DFT results

Ba2BiSbO6 [C2/m], Hf substituting for Bi, 1 in 4 / PET-OMat-S (machine-learned potential) / ΔE_sub: -6.27 eV
tetragonal Y5BSe4 [I4/m], Y-site In (next to 2 B and 4 Se), sublattice concentration 1/15 / hybrid DFT (HSE06) / density of states within about 0.4 eV of the Fermi energy: 0.321 states/eV per atom
CaMgAu2, (10-10) film, about 9 Å thick (on the ordered crystal's own axes) / DFT (r2SCAN) / density of states within about 0.2 eV of the Fermi energy: 0.392 states/eV per atom
HfTiN2 [C2/m], (100) surface, 13.9 Å film / DFT (PBEsol) / density of states within about 0.2 eV of the Fermi energy: 0.438 states/eV per atom
GeO2, slab cut parallel to the (001) plane, ~10 Å thick, outermost O replaced by S / hybrid DFT (HSE06) / IP: 7.99 eV
tetragonal SrMg4La5 [P4/mmm], neutral Mg-on-La antisite (13-fold site), 40-atom supercell, referenced to the pure elements / PET-MAD-S 1.6 (machine-learned potential) / E_f: 0.16 eV
trigonal Zr3RhCu2Al3 [P31m], neutral Zr vacancy, 27 atoms/cell / DFT (r2SCAN) / density of states within about 0.4 eV of the Fermi energy: 0.695 states/eV per atom
orthorhombic Sr3Sn2O7 [Cmcm], Sr-site Rb (5-fold site), sublattice concentration 1/6 / hybrid DFT (HSE06) (remark: doubtful: it includes the strain energy of another functional's geometry) / ΔE_sub: 5.94 eV
monoclinic Rb2CaZn2Se4 [C2/m], (010) face, film 8.2 angstroms in thickness / DFT (r2SCAN) / calculated bandgap energy: 1.71 eV
tetragonal Al2AsBi [I-42d], (110) face, film 8.5 angstroms in thickness / DFT (r2SCAN) / IP: 5.01 eV
monoclinic Mg3WO6 [P21/c], (001) face, film 11.3 angstroms in thickness / N12-SX / IP: 6.81 eV
MgGeP2O8 [C2/m], neutral H interstitial, 48-atom cell / HISS (remark: doubtful) / calculated largest gap near EF: 5.478 eV / total spin moment per cell: 1 Bohr magnetons / highest spin magnetic moment among all atomic sites: 0.146 Bohr magnetons
CeSbTe [P4/nmm], (001) surface, 9.0 Å film / DFT (r2SCAN) / density of states within about 0.2 eV of the Fermi energy: 1.690 states/eV per atom / spin polarization ratio near the Fermi energy: 89.72 % / highest spin magnetic moment among all atomic sites: 0.906 Bohr magnetons
monoclinic NaLiH6Si4O12 [Cc] / DFT (PBEsol) / mean atomic volume: 10.5 Å³/atom
tetragonal IrCo2Pt [P4/nmm], (100) face, film 5.6 angstroms in thickness / DFT (PBEsol) / net magnetization: 1.05 μB per atom
tetragonal VFe4S4 [I4/m] / DFT (PBEsol) / mean atomic volume: 12.5 Å³/atom